Within GGA-PBEsol, Cd2SeS (space group Cm) is found to have a mean bond length at the Se site for 4-fold coordination of 2.624 Å and a mean bond length at the S site for 4-fold coordination of 2.541 Å.